hexagonal ZrO (21-30) surface (P-62m, #189) by r2SCAN meta-GGA -> γ_surf 2.05 J/m²
Rh2IrTe3 (10-13) surface (P63/mmc, #194) by r2SCAN+rVV10 -> γ_surf 0.72 J/m²
Ba2NiTeO6 (11-1) surface (C2/m, #12) by r2SCAN+U -> γ_surf 0.82 J/m²
Te7Se2 (P2/c), (100) surface by r2SCAN meta-GGA -> γ_surf 0.13 J/m²
CuAlSi2As4 (210) surface (Pc, #7) by r2SCAN meta-GGA -> γ_surf 0.74 J/m²
Ca3Ag4I10 (011) surface (P-1, #2) by r2SCAN meta-GGA -> γ_surf 0.13 J/m²
LaZnPO (101) surface (P4/nmm, #129) by r2SCAN+rVV10 -> γ_surf 1.08 J/m²
Cs5RbIn2Bi2As2 (100) surface (C2/m, #12) by r2SCAN+rVV10 -> γ_surf 0.22 J/m²
SnGeSi2 (211) surface (I-42d, #122) by r2SCAN meta-GGA (remark: may be polar) -> γ_surf 1.15 J/m²
HfZrAu6 (001) surface (Pmm2, #25) by r2SCAN meta-GGA -> γ_surf 1.38 J/m²
Sr2LuTaN4 (P2/c), (121) surface by r2SCAN meta-GGA -> γ_surf 0.70 J/m²
Na4SnO4 (101) surface (P-1, #2) by r2SCAN meta-GGA -> γ_surf 0.60 J/m²
Sc2O2S (01-11) surface (P-3m1, #164) by r2SCAN meta-GGA -> γ_surf 0.78 J/m²
GeTe2 (112) surface (I41/acd, #142) by r2SCAN meta-GGA -> γ_surf 0.18 J/m²
Li4Nd3Ge4 (110) surface (Immm, #71) by r2SCAN meta-GGA -> γ_surf 1.07 J/m²
InGeTe2 (021) surface (P21/c, #14) by r2SCAN+rVV10 -> γ_surf 0.28 J/m²